{"formula": "C12H16CdN2O8", "sg": "C2/m", "case": "at 4.5 GPa", "xc": "rVV10", "hole effective mass (harmonic mean over directions) [m_e]": 2.521}
{"formula": "BaAgN", "sg": "C2/c", "xc": "DFT-PBEsol", "calculated minimum direct energy gap [eV]": 0.267}
{"formula": "PbZn4S5", "sg": "I4/mmm", "xc": "DFT-PBEsol", "volume per atom [Å^3/atom]": 18}
{"formula": "Mg2Ge5ZnO8", "sg": "P4mm", "xc": "DFT-HSE06", "calculated band-gap energy [eV]": 1.3}
{"formula": "InSbF6", "sg": "R-3", "case": "on the lattice of InAsF6", "xc": "AM05", "electron effective mass [m_e]": 0.89}
{"formula": "GaBr2I", "sg": "P63/mmc, hexagonal", "xc": "DFT (LDA)", "remark": "doubtful: it includes the strain energy of another functional's geometry", "formation enthalpy [eV/atom]": -0.5}
{"formula": "NbV3Mo2Si2", "sg": "Pmm2, orthorhombic", "xc": "rev-vdW-DF2", "calculated band-gap energy [eV]": 0.0}
{"formula": "fluorite-type SnO2", "sg": "Fm-3m", "xc": "vdW-DF-cx", "remark": "doubtful: it includes the strain energy of another functional's geometry", "E − E(Pbcn) [meV atom⁻¹]": 189.4}
{"formula": "Fe7Sn", "sg": "I4/mmm, tetragonal", "xc": "PET-OMat-S (machine-learned potential)", "Hill shear modulus [GPa]": 59.35, "polycrystalline Young's modulus (Hill) [GPa]": 153.8, "elastic constant C11 [GPa]": 221.3, "elastic constant C12 [GPa]": 48.20, "elastic constant C13 [GPa]": 109.2, "elastic constant C33 [GPa]": 153.2}
{"formula": "CS2", "sg": "P42/mnm, tetragonal", "xc": "TM", "calculated minimum direct energy gap [eV]": 2.982}
{"formula": "S8O", "sg": "Pca21, orthorhombic", "case": "under 6 GPa pressure", "xc": "r²SCAN+D3(BJ)", "electron effective mass [m_e]": 1.14}
{"formula": "In6AlAs6P", "sg": "R3m, rhombohedral", "case": "(0001)-plane biaxial strain: -3%", "xc": "DFT-r2SCAN", "strain energy per atom [meV atom⁻¹]": 21.29, "mean biaxial stress (tension positive) [GPa]": -4.316}
{"formula": "skippenite (Bi2Se2Te)", "sg": "R-3m, rhombohedral", "xc": "rVV10", "electron effective mass [m_e]": 0.11}
{"formula": "BeNa2GeO4", "sg": "I-4, tetragonal", "xc": "DFT-PBEsol", "volume per atom [Å^3/atom]": 11}
{"formula": "BaLa2O2", "sg": "I4/mmm, tetragonal", "case": "(110)-plane biaxial strain: +3%", "xc": "rSCAN", "remark": "doubtful: the average over energy may be far from the value at the Fermi level itself, and can even change the other way", "near-Fermi-level density of states (DOS, window half-width ≈ 0.2 eV) [states/eV per atom]": 0.896}
{"formula": "AlTeF", "sg": "P-1", "xc": "PET-MAD-S 1.6+D3(BJ) (machine-learned potential)", "volume per atom [Å^3/atom]": 23}
{"formula": "MgPbSnSe3", "sg": "P3m1, trigonal", "xc": "DFT (LDA)", "formation enthalpy [eV/atom]": -0.7}
{"formula": "Li2RaGeSe4", "sg": "I-42m, tetragonal", "xc": "PET-MAD-S 1.6 (machine-learned potential)", "volume per atom [Å^3/atom]": 27}
{"formula": "CaYB2S6", "sg": "R-3, rhombohedral", "case": "under 2 GPa pressure", "xc": "DFT-r2SCAN", "lattice parameter along the a axis [Å]": 6.133, "lattice constant c [Å]": 20.21, "volumetric mass density [g cm⁻³]": 2.595, "mean nearest-neighbor separation [Å]": 1.991, "smallest first-neighbour distance of calcium [Å]": 2.789, "maximum first-shell bond length around calcium [Å]": 2.789}
{"formula": "MnIrCoGe", "sg": "F-43m", "xc": "PBEsol+DMFT", "maximum long-time d-shell magnetic moment in the paramagnetic phase [μB]": 3.595, "maximum instantaneous local moment of a d shell [μB]": 3.747}
{"formula": "LaAlSe2", "sg": "Cm, monoclinic", "case": "under 3 GPa pressure", "xc": "GW (G0W0@r²SCAN)", "remark": "doubtful", "calculated minimum direct energy gap [eV]": 1.666}
{"formula": "MnFe5Ni", "sg": "R3m", "xc": "DFT-PBEsol", "remark": "doubtful", "formation enthalpy [eV/atom]": 0.0}
{"formula": "Ge2Bi2S5", "case": "two-dimensional structure, using the Ge2Bi2Se5 cell parameters", "xc": "HSE12s", "EA [eV]": 5.6}
{"formula": "BaSb", "sg": "Fm-3m, cubic", "xc": "SCAN+rVV10", "near-Fermi-level density of states (DOS, window half-width ≈ 0.2 eV) [states/eV per atom]": 1.537, "⟨v_F⟩ [10⁵ m/s]": 3.725, "E − E(P-62m) [meV atom⁻¹]": 357.4}